Simulation summary

When Ru(dmbd)(CO)3 adsorbed on Ru(0001) precovered with 7.5 NH per nm² (1.59 nm² cell, dmbd: 2,3-dimethylbutadiene) is calculated with rev-vdW-DF2, the minimum Ru-Ru bond length between adsorbate and surface is 2.63 Å, the d(C_ads–Ru_surf), shortest is 2.06 Å, the d(O_ads–Ru_surf), shortest is 2.29 Å, the maximum Ru–C bond distance in the adsorbate is 2.24 Å, the longest intra-adsorbate C-C bond length is 1.51 Å and the Ru-O bond length of the adsorbed species is 2.29 Å.